Computed values

Calculations on the intermediate in the aqueous cleavage of the Si-O bond of Si(NH2)(OH)2-OSiH3 (a cluster model of silicon oxynitride) by HF with H3O⁺ (3 further explicit waters, etchant at 1 mol/L, its parts already together, associative path; at this point: adduct) with ωB97M-V/SMD//B3LYP-D4 yield a Si-O WBO (bond to leaving group) of 0.69, an IAO-derived charge of the silicon center of 1.91 e, an intrinsic atomic orbital (IAO) charge of the departing oxygen of -1.03 e and a bond order (Wiberg) of the new Si–F linkage of 0.51.
With ωB97M-V/SMD//B3LYP-D4, we obtain for the second transition state in the aqueous cleavage of the Si-O bond of Si(OH)2-O in the ring Si(OH)2O(SiH2O)2 (a cluster model of strained SiO2) by HF with H3O⁺ (3 further explicit waters, etchant at 1 mol/L, its parts already together, associative path; at this point: H transfer) a Si-O WBO (bond to leaving group) of 0.41, an IAO-derived charge of the silicon center of 1.92 e and an intrinsic atomic orbital (IAO) charge of the departing oxygen of -0.91 e.
Calculations on the first transition state in the aqueous cleavage of the Si-O bond of Si(CH2NH2)(OH)2-OSiH3 (a cluster model of a low-k film or a silane's monolayer) by HF2⁻ (3 further explicit waters, etchant at 1 mol/L, associative path; at this point: Si-F forms) with ωB97M-V/SMD//B3LYP-D4 yield a Si-O WBO (bond to leaving group) of 0.64, an IAO-derived charge of the silicon center of 1.81 e, an intrinsic atomic orbital (IAO) charge of the departing oxygen of -1.03 e and a bond order (Wiberg) of the nascent Si–F bond of 0.20.
With ωB97M-V/SMD//B3LYP-D4, we obtain for the Si(OH)2F-OSi(OH)3 cluster model of SiO2 at the third transition state of silicon–oxygen bond scission by H2F3⁻ in water (3 further explicit waters, etchant at 1 mol/L, associative path; at this point: Si-O breaks) a Si-O WBO (bond to leaving group) of 0.24, an IAO-derived charge of the silicon center of 2.00 e and an intrinsic atomic orbital (IAO) charge of the departing oxygen of -0.88 e.
With ωB97M-V/SMD//B3LYP-D4, we obtain for the first transition state in the aqueous cleavage of the Si-O bond of Si(OSiH3)2(OH)-OH (a cluster model of SiO2) by HF with H3O⁺ (3 further explicit waters, etchant at 1 mol/L, its parts already together, associative path; at this point: Si-F forms and H transfer) a Si-O WBO (bond to leaving group) of 0.71, an IAO-derived charge of the silicon center of 1.92 e, an intrinsic atomic orbital (IAO) charge of the departing oxygen of -0.87 e and a bond order (Wiberg) of the nascent Si–F bond of 0.19.
With ωB97M-V/SMD//B3LYP-D4, we obtain for the third transition state in the aqueous cleavage of the Si-O bond of Si(OSiH3)3-OH (a cluster model of SiO2) by F⁻ with NH4⁺ (3 further explicit waters, etchant at 1 mol/L, its parts already together, associative path; at this point: Si-O breaks) a Si-O WBO (bond to leaving group) of 0.21, an IAO-derived charge of the silicon center of 1.95 e and an intrinsic atomic orbital (IAO) charge of the departing oxygen of -0.73 e.
Calculations on TS2 for Si–O bond cleavage in SiF3-OSiH3 (SiO2 cluster model) by aqueous HF2⁻ (3 further explicit waters, etchant at 1 mol/L, associative path; at this point: Si-F forms and 2 H transfers) with ωB97M-V/SMD//B3LYP-D4 yield a Si-O WBO (bond to leaving group) of 0.63, an IAO-derived charge of the silicon center of 2.03 e, an intrinsic atomic orbital (IAO) charge of the departing oxygen of -1.01 e and a bond order (Wiberg) of the nascent Si–F bond of 0.07.
With ωB97M-V/SMD//B3LYP-D4, we obtain for the first intermediate along the pathway for aqueous Si–O cleavage by HF in SiO2 modeled as the Si(OSiH3)(OH)2-OSiH3 cluster (4 further explicit waters, etchant at 1 mol/L, associative path; at this point: adduct) a Si-O WBO (bond to leaving group) of 0.51, an IAO-derived charge of the silicon center of 1.91 e, an intrinsic atomic orbital (IAO) charge of the departing oxygen of -0.99 e and a bond order (Wiberg) of the new Si–F linkage of 0.47.